Computed values

| Compound | Symmetry | Theory | Formation energy [eV atom⁻¹] |
|---|---|---|---|
| rhombohedral V$_2$Nb$_3$CN$_4$ | R$\bar{3}$m, #166 | LDA | -1.22 |